DFT results

In experiments on Nb2C (phase not stated), the formation enthalpy is -45.4 kcal/mol (298 K). We ran vdW-DF3-opt1 on Nb2C (Pnma) and found that its E_f is -0.56 eV per atom.
When PtNiZr4Ge2Si2 (Cm, #8) is calculated with r²SCAN, the E_f is -0.98 eV per atom.
When BiInTe (Pnma, #62) is calculated with PBEsol, the E_f is -0.19 eV per atom.
When Al2Ni9Mo (P4/mmm, #123) is calculated with PBEsol, the E_f is -0.35 eV per atom.
We ran PBEsol on Ni5Ta (C2/m, #12) and found that its E_f is -0.25 eV per atom.
We ran PBEsol on Y3Au3Ag3InGa2 (Imm2) and found that its E_f is -0.55 eV per atom.
We ran HSE06 on AlIn2As2Sb (Cm, #8) and found that its E_f is -0.36 eV per atom.
When Cs4Ca2Cl4I3Br (Amm2) is calculated with PBEsol, the E_f is -2.08 eV per atom.